DFT results

compound & space group & case & method & remark & result \\
\hline
Cd₃SSeTe(100) surface & Imm2, #44 & 8.7 Å thick film & HSE06@PBE & - & ionization energy 5.90 eV \\
tetragonal Mn$_{2}$YB$_{2}$ & I4/mmm & neutral vacant manganese site (Va$_{Mn}$), pure-element reservoirs, 25-atom supercell & HSE06 & doubtful: it includes the strain energy of another functional's geometry & energy of formation 2.12 eV \\
Al$_{2}$Si$_{2}$P$_{3}$Br$_{3}$ & P31m & ultrathin sheet, 3-layer stack & GW (G0W0@r2SCAN) & - & calculated band gap 3.30 eV \\
Mg$_{5}$GaSn & P4/mmm & Cd$_{Ga}$ defect, 1-in-8 replacement & HSE06 & doubtful & D(E) averaged from about 0.4 eV below to about 0.4 eV above E$_{F}$ 0.240 states/eV per atom \\
ScHf$_{4}$Rh$_{5}$ & P4/mmm & - & OFR2 & doubtful: it includes the strain energy of another functional's geometry & ΔE$_{f}$ -0.88 eV/atom \\
InAlAsSb & Pmn2$_{1}$ & (110) surface plane, thickness t = 11.2 Å & N12-SX & - & ionization energy 5.13 eV \\
TiW$_{2}$NbO$_{8}$ & Cmmm & (010) surface plane, thickness t = 10.3 Å & HISS+SOC & doubtful: it includes the strain energy of another functional's geometry & surface energy 1.34 J/m2 \\
Hf$_{2}$Ir$_{2}$CoNiGa$_{2}$ & P$\bar{4}$m2 & - & TM & - & D(E) averaged from about 0.4 eV below to about 0.4 eV above E$_{F}$ 0.453 states/eV per atom; spin polarization ratio near the Fermi energy 26.35 %; maximum local spin moment 1.214 Bohr magnetons \\